Ir(CH3C(O)CC(CH3)O)(cod) adsorbed on Ir(111) (cod: 1,5-cyclooctadiene) was studied in rev-vdW-DF2, where its net adsorbate charge (Bader partitioning of the electron density) equals -0.11 e, its ΔΦ upon adsorption (1 adsorbate per 1.61 nm²) equals -1.27 eV and its top harmonic vibrational frequency of the adsorbed species equals 3087 1/cm.
Within rev-vdW-DF2, adsorbed SiH$_{2}$F on Ru(0001) (remark: some starts fell apart, so it may be short-lived) is found to have a net adsorbate charge (Bader partitioning of the electron density) of 0.16 e, a ΔΦ upon adsorption (1 adsorbate per 1.02 nm²) of 0.09 eV and a top harmonic vibrational frequency of the adsorbed species of 1742 1/cm.
HfNCl$_{3}$(ads) on HfN(100) with Hf/N termination was studied in rev-vdW-DF2, where its net adsorbate charge (Bader partitioning of the electron density) equals -1.48 e, its ΔΦ upon adsorption (1 adsorbate per 1.03 nm²) equals 1.11 eV and its top harmonic vibrational frequency of the adsorbed species equals 750 1/cm.
Within r²SCAN+rVV10, H2O adsorbed on hydroxylated α-Al2O3(1-102), with 4.1 terminal OH and 4.1 bridging OH per nm² (coverage 0.82 per nm², intact) is found to have a Bader net charge on the adsorbed molecule or its fragments of -0.06 e and a ΔE$_{vac}$ on adsorption of -0.24 eV.
atomic H adsorbed on Mo(110) precovered with 1.7 PhEt per nm² (1.75 nm² cell, PhEt: ethylbenzene) was studied in rev-vdW-DF2 (remark: the search may have missed a lower arrangement of the layer), where its net adsorbate charge (Bader partitioning of the electron density) equals -0.47 e, its work function change upon adsorption, ΔΦ equals -0.01 eV and its top harmonic vibrational frequency of the adsorbed species equals 1145 1/cm.
Al(Me-amd) adsorbed on Al-terminated θ-CuAl2(001) (Me-amd: N,N'-dimethylacetamidinate) was studied in rev-vdW-DF2, where its net adsorbate charge (Bader partitioning of the electron density) equals -1.93 e, its ΔΦ upon adsorption (1 adsorbate per 1.46 nm²) equals -0.44 eV and its top harmonic vibrational frequency of the adsorbed species equals 3002 1/cm.
Sn(NMe2)4 adsorbed on bare CoSi2(111), ending in a Si-Co-Si trilayer (coverage 0.91 per nm², intact) was studied in r²SCAN+rVV10 (remark: partly dissociated, with a bond stretched by over 18%; at best metastable, as a reacted form is lower in r2SCAN+rVV10), where its Bader net charge on the adsorbed molecule or its fragments equals -1.20 e and its adsorption-induced work function change equals -1.93 eV.
SiH2 adsorbed on bare Si(100), with buckled dimers (p(2×2)) (coverage 0.85 per nm², intact) was studied in r²SCAN+rVV10, where its Bader net charge on the adsorbed molecule or its fragments equals 0.13 e and its ΔE$_{vac}$ on adsorption equals -0.24 eV.
Within rev-vdW-DF2, CCC on tetragonal MoSi$_{2}$(112) with Si termination (remark: the surface itself rearranges) is found to have a net adsorbate charge (Bader partitioning of the electron density) of -2.44 e, a ΔΦ upon adsorption (1 adsorbate per 1.24 nm²) of -0.01 eV and a top harmonic vibrational frequency of the adsorbed species of 1889 1/cm.
Within rev-vdW-DF2, cyclo-CH$_{2}$CH$_{2}$CH$_{2}$CH$_{2}$CH/IrAl(110) (Al/Ir termination) is found to have a net adsorbate charge (Bader partitioning of the electron density) of -0.19 e, a ΔΦ upon adsorption (1 adsorbate per 1.02 nm²) of -0.40 eV and a top harmonic vibrational frequency of the adsorbed species of 3007 1/cm.
acetic acid adsorbed on bare β-Mo2N(001) (coverage 0.69 per nm², intact) was studied in r²SCAN+rVV10 (remark: the surface is metastable, as it has a lower form), where its Bader net charge on the adsorbed molecule or its fragments equals -1.01 e and its adsorption-induced work function change equals -0.14 eV.
Within rev-vdW-DF2, adsorbed SiH$_{3}$SiH$_{2}$ on Ni(111) (remark: some starts fell apart, so it may be short-lived) is found to have a net adsorbate charge (Bader partitioning of the electron density) of 0.26 e, a ΔΦ upon adsorption (1 adsorbate per 0.85 nm²) of -0.61 eV and a top harmonic vibrational frequency of the adsorbed species of 2174 1/cm.
atomic Si adsorbed on Ni/Si-terminated NiSi(111) precovered with 2.6 Si per nm² (1.54 nm² cell) was studied in rev-vdW-DF2, where its net adsorbate charge (Bader partitioning of the electron density) equals 0.12 e, its work function change upon adsorption, ΔΦ equals 0.02 eV and its top harmonic vibrational frequency of the adsorbed species equals 234 1/cm.
Within rev-vdW-DF2, CH2NC(CH3)NC adsorbed on Rh(111) is found to have a net adsorbate charge (Bader partitioning of the electron density) of -0.48 e, a ΔΦ upon adsorption (1 adsorbate per 1.01 nm²) of -0.75 eV and a top harmonic vibrational frequency of the adsorbed species of 3066 1/cm.
Within r²SCAN+rVV10, SiH$_{2}$I$_{2}$/β-Si$_{3}$N$_{4}$(0001) with 6.0 NH$_{2}$ and 6.0 NH per nm² (coverage 0.67 per nm², intact) is found to have a Bader net charge on the adsorbed molecule or its fragments of -0.04 e and a ΔE$_{vac}$ on adsorption of 1.62 eV.
adsorbed CH$_{3}$CH(CH$_{3}$)NC(CH$_{3}$)NC(CH$_{3}$)$_{2}$O on Cu(111) was studied in rev-vdW-DF2, where its net adsorbate charge (Bader partitioning of the electron density) equals -1.00 e, its ΔΦ upon adsorption (1 adsorbate per 1.41 nm²) equals -1.01 eV and its top harmonic vibrational frequency of the adsorbed species equals 3113 1/cm.